Simulation summary

## Na2CoSnSe4 [I-4]
MACE-MPA-0 (machine-learned potential) results
remark: doubtful: it relaxed to a cell whose proportions differ from the given one's by over 8%
atomic volume: 28.6 Å^3/atom

## Ti2Co6B [No. 225]
MACE-MPA-0 (machine-learned potential) results
atomic volume: 11.1 Å^3/atom

## CuO2F [C2221]
SevenNet-0 (machine-learned potential) results
atomic volume: 12.0 Å^3/atom

## Ga5AlN3As3 [No. 156], (0001) plane strained biaxially by +2.4%
PBEsol results
atomic volume: 17.0 Å^3/atom